Simulation summary

Crystal	Space group	Case	Method	Calculated band gap [eV]
BSi2As	I-42d	+1.5% biaxial strain in the (001) plane	r2SCAN	0.24